First-principles data

| compound | symmetry | theory | density of states within about 0.2 eV of the Fermi level [states/eV per atom] | spin polarisation near the Fermi level [%] | largest spin moment on one atom [μB] |
|---|---|---|---|---|---|
| FeAu2CdZn4 | R-3m | DFT-PBEsol | 0.522 | -49.73 | 2.411 |
| LaTiAl2O6 | P4/mmm, no. 123 | DFT-PBEsol | 0.247 | 99.94 | 0.942 |